DFT results

Within PBEsol on HSE06 bands+SOC, hole carriers in ZrSe3 (P21/m) is found to have a carrier drift mobility (300 K) of 65 cm² V⁻¹ s⁻¹, a weighted carrier mobility at 300 K of 68 cm² V⁻¹ s⁻¹, a diffusion constant at 300 K of 1.7 cm²/s, a momentum scattering time (300 K) of 22 fs, a percent of resistivity from LA and TA phonons (rounded to the nearest 5%) of 5 and a conductivity mass (300 K) of 0.60 m₀.